{"formula": "m-HfO2", "case": "S_O–Y_Hf complex, charge 0, spin 1/2, on the O site with 3 Hf at a mean 2.08 Å, about C1 symmetry, nucleus: Hf with 6 O at 2.05 to 2.24 Å and 1 S at 2.44 Å, 2.44 Å from the atom with the most spin", "xc": "PBEsol on HSE06 geometries", "remark": "this charge is never the stable one; the isotropic part lacks core polarization", "isotropic ¹⁷⁷Hf hyperfine coupling a [MHz]": 8.64, "axial ¹⁷⁷Hf hyperfine coupling b (A∥ = a + 2b) [MHz]": 3.09}